| Formula | Symmetry | System | Functional | Mean distance to the nearest neighbour [Å] | Distance between the film's outermost nuclei [Å] | Shortest distance between two atoms [Å] |
|---|---|---|---|---|---|---|
| MnCo | Pmma | (100) surface, 7.8 Å film | PBEsol | 2.318 | 5.751 | 2.295 |
| Ca₃Pt₂Au intermetallic | Cmmm | (100) slab, 4.9 Å thick layer | r2SCAN | 2.895 | 2.874 | 2.846 |
| LaYP2 | R-3m | (10-10) surface, 10.6 Å film | r2SCAN | 2.738 | 9.300 | 2.601 |
| Ti4Co3Pd | R-3m | (11-20) surface, 6.3 Å film | PBEsol | 2.445 | 4.386 | 2.349 |
| Y6In2C | Fm-3m | (111) surface, 16.8 Å film | r2SCAN | 2.634 | 14.31 | 2.376 |
| Ba4GeBr4 | C2/m | (001) surface, 10.0 Å film | HSE06 | 3.243 | 7.955 | 3.142 |
| Zr₅MoRh₄ intermetallic | P4/mmm | (110) slab, 4.7 Å thick layer | r2SCAN | 2.619 | 2.441 | 2.594 |
| barium nickel germanide BaNiGe₂ | R-3m | (11-20) slab, 4.1 Å thick layer | r2SCAN | 2.619 | 2.513 | 2.346 |